Calculated properties

According to r²SCAN, Mo3Al2Si4 [C2] has an unscreened intraband plasma energy of 2.66 eV, a smallest principal value of unscreened ħω_p of 1.98 eV, a lowest plasmon energy of 21.37 eV, a fraction of incident sunlight absorbed by an opaque specimen of 55 %, a light transmittance τv of a 10 nm layer of 23 % and a width of the photon-energy range with hyperbolic dispersion of 0.00 eV.
According to r²SCAN+rVV10, triclinic C₂H₁₈N₁₈ [P-1] has a calculated band gap Eg of 2.24 eV.
At the r²SCAN+U+rVV10 shifted to the HSE06 gap level, Rb3LiMn2Cl8 [P-3m1] shows a direct optical absorption onset E_onset at 1 μm⁻¹ of 5.62 eV, a calculated absorption threshold measured from the band-gap energy of 0.26 eV, a direct optical absorption onset E_onset at 10 μm⁻¹ of 6.55 eV, an α at 589 nm (direct transitions only) of 0.00 per μm and an ideal solar cell efficiency η (thickness L = 0.5 μm, direct absorption) of 0.0 %.
At the r²SCAN level, MgIn14Sn [Amm2] shows an average Bader charge of Mg of 1.40 e, an average Bader charge of In of -0.07 e and an average Bader charge of Sn of -0.47 e.
According to r²SCAN, tetragonal PuYbLi₂F₈ [I-4] has an unsigned on-site spin magnetic moment (Yb, w/ SOC) of 0.55 Bohr magnetons, an unsigned on-site spin magnetic moment (Pu, w/ SOC) of 4.00 Bohr magnetons and a total spin moment M_spin with spin–orbit coupling (SOC) of 3.94 μB per formula unit.
According to r²SCAN+U, monoclinic Mn₂Dy₅O₁₂ [C2/m] has a Mn site magnetic moment without 4f moments of 2.56 Bohr magnetons.
According to r²SCAN+rVV10, tetragonal FeNiSe₂ [P-4m2] has a mean Bader basin volume V_Bader of Ni of 12.8 Å³, a mean Bader basin volume V_Bader of Fe of 11.5 Å³ and a mean Bader basin volume V_Bader of Se of 26.3 Å³.
According to r²SCAN, NiAs-type PtSb has a C_abs/V of a small sphere in water (400–700 nm) of 21 μm²/μm³ and a C_abs/V of a small sphere in water (700–1350 nm) of 3.3 μm²/μm³.
According to r²SCAN, hexagonal ZnPdTm [P-62m] has a 5d-projected local density of states at the Fermi level per eV per thulium atom of 1.10, a 4d-projected local density of states at the Fermi level per eV per palladium atom of 0.15 and a 3d-projected local density of states at the Fermi level per eV per zinc atom of 0.008.
In experiments on PdSc (CsCl type, Pm-3m), the Debye temperature is 310 K (calorimetric, extrapolated to 0 K). At the r²SCAN level, orthorhombic PdSc [Pnma] (remark: metallic, and in good metals electrons carry most of the heat) shows a Pugh ratio (K/G) of 3.29, a vl of 4.72 km/s, a shear wave velocity of 2.20 km/s, a vm of 2.47 km/s, a θ_Debye of 278 K and a minimum lattice contribution to the thermal conductivity of 0.72 W/mK.
At the r²SCAN+rVV10 level, RbAgYCl5 [C2/c] shows a mh* (2° from a*) of 2.6 m0, a b-axis hole effective mass of 3.5 m0 and a hole effective mass at 2° from the c axis of 4.6 m0.
At the r²SCAN+rVV10 level, triclinic OsAgOCl₄ [P-1] shows a density of states at the Fermi level of 0.50 per eV per atom.
At the r²SCAN level, monoclinic AlIr₂Y₂ [C2/c] (remark: metallic, and in good metals electrons carry most of the heat) shows a Pugh ratio (K/G) of 3.21, a vl of 4.26 km/s, a shear wave velocity of 2.00 km/s, a vm of 2.25 km/s, a θ_Debye of 245 K and a minimum lattice contribution to the thermal conductivity of 0.62 W/mK.
At the r²SCAN level, orthorhombic LaNa₂SbS₄ [Imma] shows a r2SCAN band gap before spin-orbit correction of 1.78 eV.
At the r²SCAN level, Mg8RuIn2 [Immm] shows a ruthenium electric field gradient (Vzz) of -4.71 ×10²¹ V/m², a Ru quadrupolar asymmetry parameter ηQ of 0.26, an unsigned quadrupole coupling constant (QCC) of Ru of 52.4 MHz, a frequency of the uppermost Ru NQR line of 15.5 MHz, an indium electric field gradient (Vzz) of -6.42 ×10²¹ V/m² and an In quadrupolar asymmetry parameter ηQ of 0.51.
At the r²SCAN level, HoRh2Ge2 [I4/mmm] shows a Ge 4p orbital occupancy per atom of 2.8 and a DOS-weighted average of E − EF over occupied Ge 4p states of -4.06 eV.
According to r²SCAN+rVV10, orthorhombic EuFrSiS₄ [P2₁2₁2₁] has a francium electric field gradient (Vzz) of 15.9 ×10²¹ V/m², a Fr quadrupolar asymmetry parameter ηQ of 0.34, a silicon electric field gradient (Vzz) of -0.90 ×10²¹ V/m² and a Si quadrupolar asymmetry parameter ηQ of 0.52.
According to r²SCAN+rVV10, monoclinic GaAcSe₂ [P2₁/m] has a mean Bader basin volume V_Bader of Ga of 19.8 Å³, a mean Bader basin volume V_Bader of Ac of 24.4 Å³ and a mean Bader basin volume V_Bader of Se of 31.3 Å³.
According to HSE06, monoclinic Zr₂HgBr₄ [C2/m] has a calculated band gap Eg of 1.00 eV.
According to r²SCAN, Chevrel-phase Mo₆SnS₈ has a mean Bader basin volume V_Bader of Sn of 22.4 Å³, a mean Bader basin volume V_Bader of Mo of 13.2 Å³ and a mean Bader basin volume V_Bader of S of 22.7 Å³.
According to r²SCAN+U+rVV10, FeUCl6 [C2/m] has a magnetization M of 0.25 μB per atom.
According to r²SCAN, orthorhombic PtPdNi₂ [Pmmm] has an unsigned on-site spin magnetic moment (Ni, w/ SOC) of 0.94 Bohr magnetons, an unsigned on-site spin magnetic moment (Pd, w/ SOC) of 0.33 Bohr magnetons, an unsigned on-site spin magnetic moment (Pt, w/ SOC) of 0.41 Bohr magnetons and a total spin moment M_spin with spin–orbit coupling (SOC) of 2.45 μB per formula unit.
At the r²SCAN+U+rVV10 shifted to the HSE06 gap level, TlMo2O2Cl7 [P-1] shows a calculated absorption threshold measured from the band-gap energy of 0.21 eV, a direct optical absorption onset E_onset at 10 μm⁻¹ of 3.58 eV, an α at 589 nm (direct transitions only) of 0.00 per μm and an ideal solar cell efficiency η (thickness L = 0.5 μm, direct absorption) of 5.8 %.
According to r²SCAN + spin-orbit coupling, rhombohedral V₂Ca₂SrO₈ [R-3m] has a spin-orbit-induced spin splitting in the valence band of 0.00 meV, a valence-band spin-splitting strength αv of 0.00 eV Å, a conduction-electron spin splitting of 0.00 meV and a spin-splitting parameter α of the conduction band of 0.00 eV Å.
According to r²SCAN+rVV10, triclinic InSe₃ [P1] has a density of states effective mass of holes of 3.3 m0, an effective density of states for holes at T = 300 K of 1.5e+20 cm⁻³ and an energy offset between the first and second valence bands of 0.65 eV.
At the r²SCAN level, monoclinic NpTh₂Rb₃N₆ [C2/m] shows a calculated smallest valence-to-conduction band separation at the same k-point of 0.82 eV and a calculated band gap including spin-orbit coupling of 0.66 eV.
At the r²SCAN level, RhP3O9 [P-1] shows an electron DOS effective mass of 6.9 m0, a 300 K effective density of conduction-band states NC of 4.6e+20 cm⁻³, an energy separation between the two lowest conduction bands of 0.01 eV, a hole effective mass mp* of 4.9 m0, a density of states effective mass of holes of 13 m0 and an effective density of states for holes at T = 300 K of 1.1e+21 cm⁻³.
At the r²SCAN+rVV10 level, monoclinic Sn₂CdBaF₈ [P2/m] shows a b-axis hole effective mass of 1.7 m0 and a hole effective mass along the c axis of 1.9 m0.
According to r²SCAN, rhombohedral Zn₁₅Mg₂Sc₂ [R-3m] has an optical reflectivity R at 450 nm of 66 %, an optical reflectivity R at 550 nm of 64 %, an optical reflectivity R at 633 nm of 59 % and an optical reflectivity R at 650 nm of 59 %.
According to r²SCAN+rVV10, tetragonal Bi₂ZnBa [P4/nmm] has a mean atomic volume of 31.6 Å3/atom.
According to r²SCAN, monoclinic V₂CrNa₂Se₆ [C2/m] has a NN Cr–Se separation of 2.51 Å, a NN V–Se separation of 2.51 Å and a NN Na–Se separation of 2.93 Å.
According to r²SCAN, Y6GeAs5 [C2/m] has a mean atomic volume of 24.8 Å3/atom.